DFT results

| Formula | Space group | Case | Functional | Remark | Result |
|---|---|---|---|---|---|
| MgO | Fm-3m | recoiling O atom, bonded to 6 Mg, 184-atom cell at 0 K, kicked about 3° off [211], 33° from pointing at a bonded neighbour, on a line that passes 1.1 Å from the Mg atom 1.8 Å ahead, one trajectory after a recoil of 74 eV | PBEsol on r²SCAN geometries | not checked against measurements | stored energy of the relaxed damage 9.32 eV |
| monoclinic ZrO2 | P21/c | Bi on Zr's site, charge +1 | r²SCAN | such values missed their lab check | initial-state O 1s ΔBE referenced to the defect-free host (1 atom, distance to defect center 2.1 Å, algebraic minimum over 2 nonequivalent sites at that distance) 0.67 eV; initial-state O 1s core-level binding energy shift relative to the pristine crystal, averaged over 2 atoms at 2.1 Å from the defect center (higher value of 2 inequivalent site types at that distance) 0.77 eV; O 1s BE(defective) − BE(pristine), initial state only, 2-atom mean for the lower-valued of 2 kinds of site at 2.2 Å from the defect centre 0.55 eV; O 1s BE(defective) − BE(pristine), initial state only, single atom, higher-valued of 2 kinds of site at 2.2 Å from the defect centre 0.61 eV; O 1s XPS binding energy shift from the pristine host (initial-state approximation, one atom 2.3 Å away from the defect center) 0.31 eV; O 1s XPS binding energy shift from the pristine host (initial-state approximation, one atom 3.6 Å away from the defect center) 0.18 eV |
| gaseous BCl2(OSiH3)⁻ | - | doublet, anion of: dichloro(siloxy)borane | ωB97X-D3(BJ) | the ion is at best metastable | central atom–ligand distance d(B–Cl) 1.866 Å; B–O distance 1.429 Å; θ(Cl–B–Cl) 111 degrees; Cl–B–O angle 113 degrees |
| pristine molybdenum (110) substrate | - | C atom (in C4H10Ga; bonded to 2 H, C and Ga, and to Mo of the surface) of reacted GaEt3 (split into C4H10Ga (on Mo) and C2H5 (on Mo)), adsorbed at an areal density of 0.89/nm² | r²SCAN ΔSCF on r²SCAN+rVV10 geometries | not checked against measurements; other products may be lower | core-level C 1s binding-energy shift (relative to C bonded to 2 H, C and Ga in gaseous GaEt3, after adding the adsorbate-free surface's work function) -1.15 eV; initial-state part of the C 1s shift (relative to C bonded to 2 H, C and Ga in gaseous GaEt3, after adding the adsorbate-free surface's work function) 1.96 eV; final-state (screening) part of the C 1s shift (relative to C bonded to 2 H, C and Ga in gaseous GaEt3, after adding the adsorbate-free surface's work function) -3.11 eV |
| phosphosilicate glass with one P to eight Si (modelled as Si32P4O74) | - | reaction P-O + HCl → P-Cl + H-O of one molecule with one P-O bond, at one 1.58 Å bond picked for a low product, with the attacked P bonded to 4 O, and the leaving O to 1 P and 1 Si at an angle of 143° to the bond | rev-vdW-DF2 on r²SCAN+rVV10 geometries | barely checked against measurements; the glass is a bond-switching model; probably about 0.2 eV too low, to judge by coupled cluster on molecules | transition-state energy relative to the gas-phase molecule and pristine glass 2.42 eV; E_act with respect to the molecule's most favorable state next to the bond 2.47 eV |
| TiO2/HfO2 superlattice (rutile phase, (001) stacking) | - | 1 and 1 cation planes in turn, stress-free, space group Cmm2, the ideal rutile cell's axes a ≤ b | r²SCAN+rVV10 | this method missed its lab check; the cell is polar, so this may be a frozen ferroelectric's response; undoped rutile TiO2 comes out much too soft | a-axis soft-mode frequency 195 cm^-1; wavenumber of the soft transverse optical phonon polarised along b 195 cm^-1; polar soft-mode frequency ωSM along c 299 cm^-1; relative weight of the soft mode in the phonon part of the permittivity (E ∥ a) 0.39; fraction of the b-axis ionic permittivity due to the soft mode 0.39; proportion of the ionic dielectric response along c arising from the soft phonon 0.95 |
| the aqueous cleavage of the Ge-Ge bond of GeH(SiH3)2-GeH3 (a cluster model of SiGe) by HF2⁻ | - | 3 further explicit waters, etchant at 1 mol/L, direct path with no adduct | LC-ωPBE-D3(BJ)/SMD//B3LYP-D4 | this method missed its lab check; no saddle was found, so a constrained structure stands in for it; a structure keeps a stray imaginary mode | Gibbs free energy of TS2 (Ge–O bond formation with H transfer) relative to the separated reactants at 25 °C 172.3 kJ/mol |
| regular Hf-O bonding site near the all-amorphous interface of HfO2 on InGa3Zn2O8 | - | 1.6 Å into the amorphous HfO2 from interface 2, total charge 0, reaction: Hf-O + HF → Hf-F + H-O | RPBE | one path at one site in one model; the start was held apart, and is no minimum; a doubtful saddle; no saddle lies above both ends; more than one step, with one saddle converged; not checked against measurements | activation barrier in the forward direction 0.00 eV |